First-principles data

gaseous Fe(C6H6)⁻, quartet, anion of: (benzene)iron
functional: B2GP-PLYP-D3(BJ)//ωB97X-D3(BJ)
remark: the doublet is spin-contaminated, so the true gap may differ much; a ground state's spin is unsure
electronic energy of the doublet relative to the quartet: 0.22 eV

hexagonal La5 P1 Pb3 (P63/mcm), r2SCAN structure
functional: r2SCAN
remark: its Fermi surface is small, so slight doping could change this greatly
mean Fermi velocity: 2.02 ×10⁵ m/s

H/Si(110) at a coverage of one H on every top-layer Si atom, etch step (*Si)(*SiH)2SiF + HF(g) + HF(g) → (*SiH)2SiF2 + *SiH + HF(g) (HF breaking the Si-Si back bond, with a second HF as the proton's relay), 1.25 nm² cell
functional: r2SCAN+rVV10
remark: its k-points omit Γ, so the gap may be too wide
highest occupied level of the slab (before the step, relative to vacuum): -5.45 eV
lowest unoccupied level of the slab (before the step, relative to vacuum): -3.37 eV
highest occupied level of the slab (after the step, with any gaseous product gone, relative to vacuum): -5.69 eV
lowest unoccupied level of the slab (after the step, with any gaseous product gone, relative to vacuum): -3.58 eV

interstitial H in amorphous InGaZnO4 of low density (4.75 g/cm³), mean over sites
functional: DD-PBE0 + transition-state theory with r2SCAN prefactors
remark: a learned potential made the glass; not checked against measurements; in r2SCAN it would probably ionise first at some sites; a larger cell would probably lower r2SCAN's barrier at some sites
log10 of the lowest-barrier hop's rate per second (charge -1, from H on metal to a hydroxyl, at 100 °C): -3.3
log10 of the lowest-barrier hop's rate per second (charge -1, from H on metal to a hydroxyl, at 250 °C): 1.4
log10 of the lowest-barrier hop's rate per second (charge -1, from H on metal to a hydroxyl, at 400 °C): 4.1

the reaction CF3* → CF2* + F* on Ir(111)
functional: RPBE//rev-vdW-DF2
activation barrier from the adsorbed reactant: 0.42 eV

gas-phase dissociation SiMe2(OSiMe3)⁺ → SiMe2⁺ + OSiMe3
functional: ωB97M-V//ωB97X-D3(BJ)
remark: not checked against measurements
dissociation energy at 0 K: 6.54 eV

intermediate of the gas-phase ligand exchange Cu(iPr-amd) + Al(CH3)2Cl → CuCl + Al(iPr-amd)(CH3)2, singlet, with both the old and the new bonds; iPr-amd: N,N'-diisopropylacetamidinate
functional: PW6B95-D3(BJ)//ωB97X-D3(BJ)
remark: not checked against measurements
enthalpy at 298 K relative to the separated reactants: -247.5 kJ/mol

sapphire (Al2O3), (Ge_Al + V_Al) complex, charge -1, spin 1/2, about C1 symmetry, nucleus: Al with 6 O at 1.86 to 1.94 Å, 1.89 Å from the atom with the most spin
functional: HSE06
remark: the isotropic part lacks core polarization
isotropic ²⁷Al hyperfine coupling a: -19.5 MHz
axial ²⁷Al hyperfine coupling b (A∥ = a + 2b): 1.11 MHz